Simulation summary

Formula & Symmetry & Functional & Result \\
\hline
spinel ZnCr$_2$S$_4$ & - & LDA & local spin moment on Cr 2.40 Bohr magnetons \\
Hg3AsS4Br & P63mc & SCAN & volume per atom 25.7 A^3/atom \\